DFT results

r2SCAN predicts that the neutral point defect V(Hf) (site 1 of 3) in a sheet of Hf3ZrS2Se6 (36 atoms per supercell) (remark: doubtful: the cell, or its vacuum, may be too small for this result) has an electron work function of 6.35 eV.

PBEsol predicts that the neutral point defect V(Pt) (next to 3 Ge and 10 Pt) in platinum germanide Pt5Ge (C2/m) (36 atoms per supercell) has a density of states N(E) averaged over approximately E_F ± 0.4 eV of 0.786 states/eV per atom.

HSE06 predicts that the point defect W(Bi) in lanthanum bismuth oxide La3BiO (R-3m) (1/7 substitution) has a density of states N(E) averaged over approximately E_F ± 0.4 eV of 0.715 states/eV per atom.

HSEsol predicts that Ga2S2Te (Cc) has an effective mass of electrons of 0.26 m₀.